Calculated properties

We ran r2SCAN on Ni6Si2Ge in P-6 (under an applied pressure of 20 GPa) and found that its volume is 10 Å³ per atom.
We ran PET-MAD-S 1.6 (machine-learned potential) on Ga2Al2GeO8 in C2/m (uniaxial [010] strain of +1%) and found that its volume is 10 Å³ per atom.
When Si3GeSn2 in Imm2 (+1% uniaxial strain along [010]) is calculated with GFN1-xTB (tight binding), the volume is 26 Å³ per atom.
When Zn2HfSnO6 in R3 is calculated with SevenNet-0 (machine-learned potential), the volume is 12 Å³ per atom.